DFT results

When a Zn atom (bonded to 5 O; 3.94 Å from the defect) at an O vacancy holding one H (charge -1; as H on metal; the missing O was bonded to 2 In and 1 Ga; nearest metals In at 1.4 Å, In at 2.1 Å, Ga at 2.7 Å, Ga at 3.2 Å and Zn at 3.2 Å) in low-density amorphous InGaZnO₄ (5.53 g/cm³) is calculated with r²SCAN (remark: such values missed their lab check; a learned potential made the glass; it may ionize in a larger cell; metals trap two of the electrons, and in HSE06 such forms are almost never as stable as charge +1), the quadrupole coupling C_Q of ⁶⁷Zn is 13.4 MHz and the field-gradient asymmetry η is 0.65.